Simulation summary

At the r²SCAN level, Sn substituting for In in TaRu2In [P4/mmm] (1 in 8) shows a substitution energy of 0.58 eV.
At the DFT-LDA level, an In-on-Al substitution in LaAlGe [P63/mmc, hexagonal] (1 out of 12) (remark: doubtful: it includes the strain energy of another functional's geometry) shows a substitution energy of 0.36 eV.
According to GGA-PBEsol, the (11-20) surface of MnRh3Ga2 [P-3m1] (4.2 Å film) has a density of states within about 0.2 eV of the Fermi level of 0.780 states/eV per atom, a spin polarisation near the Fermi level of 22.12 % and a largest spin moment on one atom of 3.650 μB.
According to N12, a neutral V-on-Ir antisite in TiV2Ir [P42/mmc] (32-atom cell, from the pure elements) (remark: doubtful: it includes the strain energy of another functional's geometry) has a formation energy of 2.38 eV.